First-principles data

Task: estimate the HSE06 on r2SCAN geometries result for a Ga atom (bonded to 4 O; 3.93 Å from the defect) at an O vacancy holding one H (charge -1; as H on metal; the missing O was bonded to 2 In and 2 Ga; nearest metals Ga at 2.0 Å, In at 2.1 Å, In at 2.2 Å, Ga at 2.2 Å and In at 3.5 Å) in amorphous In-Ga-Zn oxide (In:Ga:Zn = 3:2:1) (remark: such values missed their lab check; a learned potential made the glass; metals trap two of the electrons, and in HSE06 such forms are almost never as stable as charge +1).
Answer: ⁷¹Ga quadrupole coupling constant (C_Q) 11.3 MHz

Q: What does rev-vdW-DF2 give for As in place of one Si atom 0.3 Å below the Ni/Si-terminated NiSi(111) surface (axes b < a < c)?
A: The As height above the topmost atoms of the clean surface is -0.03 angstrom, the off-center displacement of As is 0.26 angstrom, the shortest d(As–Ni) is 2.31 angstrom, the shortest d(As–Si) is 2.65 angstrom, the Bader charge of the arsenic atom is -0.13 e and the largest host-lattice atomic displacement u_max is 0.09 angstrom.